crystal & space group & case & method & r2SCAN+U energy of the highest occupied 4f state [eV] & lowest empty 4f level in r2SCAN+U [eV] \\
\hline
Eu4Ti3O10 & I4/mmm & U: 5, valence: 2 & r2SCAN+U, with Eu²⁺ and U = 5 eV & 2.0 & 12.5 \\
SmAg2In & Fm-3m & U: 5, valence: 3 & r2SCAN+U, with Sm³⁺ and U = 5 eV & -5.8 & 0.1 \\
Eu2O2(CO3) & Cmcm & U: 5, valence: 3 & r2SCAN+U, with Eu³⁺ and U = 5 eV & -3.6 & 2.2 \\
KPrTe$_4$ & P4/nbm & U: 5, valence: 3 & r2SCAN+U, with Pr³⁺ and U = 5 eV & -5.0 & 1.0 \\
Eu$_2$CoRhN$_2$ & Pmmm & U: 5, valence: 2 & r2SCAN+U, with Eu²⁺ and U = 5 eV & -0.7 & 9.3 \\